First-principles data

Crystal, Space group, Method, Remark, ΔH_mix relative to Ga2C3N6 (R-3c) and In2C3N6 (R-3c) [meV/atom]
rhombohedral InGa3C6N12, R3, PBE+D4, doubtful: it includes the strain energy of another functional's geometry, 9.201